Simulation summary

CaPdIn in Pnma, dilute Y solute | r2SCAN (remark: it replaces Ca; with a chemical potential of -1.05 eV for the replaced atom) | solution enthalpy referenced to the pure solute element -1.36 eV
Sc3IrZn3Ge2 in P-62m, (0001) surface, ending in Zn3Ge2 over Sc3Ir | r2SCAN | work function Φ 4.73 eV
BaTb2S4 in Pnma, interstitial S | r2SCAN+rVV10 with HSE06 band edges (remark: further charges may be stable) | PL FWHM (300 K, hole capture, initial charge -2) 0.52 eV
Fe5Pt in Cmmm, (010) surface plane, FePt-terminated, with 2 Fe beneath and, on the other side, terminated by 2 Fe, with 2 Fe beneath | r2SCAN | average surface energy of the two slab faces 2.55 J/m2 | mean tensile surface stress τ (in-plane average) 2.5 N/m
vysotskite (PdS) in P42/m, Pd self-interstitial (Pd_i), growth conditions giving the lowest defect formation energy | r2SCAN with HSE06 band edges (remark: further charges may be stable) | E_f(q = +3, EF = E_VBM) 0.33 eV | E_f(q = +2, EF = E_VBM) 0.62 eV | E_f(q = +1, EF = E_VBM) 0.77 eV
monoclinic HfO2 in P21/c, complex formed by a substitutional Sn impurity at the Hf site and a substitutional Y impurity at the Hf site (SnHf–YHf) | HSE06 | (0/+) defect level above the top of the valence band 0.24 eV | (0/+) defect level below the bottom of the conduction band 5.44 eV | (-/0) defect level above the top of the valence band 0.63 eV | (-/0) defect level below the bottom of the conduction band 5.06 eV | (3-/-) defect level above the top of the valence band 4.76 eV | (3-/-) defect level below the bottom of the conduction band 0.92 eV
alpha-Si3N4, substitutional K impurity at the Si site (KSi), 6c site (0.08, 0.51, 0) | HSE06 | (-/0) defect level above the top of the valence band 1.23 eV | (-/0) defect level below the bottom of the conduction band 4.91 eV | (3-/-) defect level above the top of the valence band 3.39 eV | (3-/-) defect level below the bottom of the conduction band 2.74 eV
sapphire (Al2O3), complex formed by a substitutional La impurity at the Al site and an O self-interstitial (La_Al–O_i) | HSE06 | spin magnetic moment in the +2 charge state 2 μ_B | spin magnetic moment in the +1 charge state 1 μ_B | spin magnetic moment in the 0 charge state 0 μ_B | spin magnetic moment in the -2 charge state 0 μ_B